Crystal  Symmetry  System  Theory  Softest optical mode frequency at q = 0 (negative if unstable) [cm-1]
Li3CeBi2  P-3m1  -0.75% (10-10) biaxial strain  DFT-PBEsol  66.03
LuNi2Si2  I4/mmm  -  DFT-PBEsol  139.3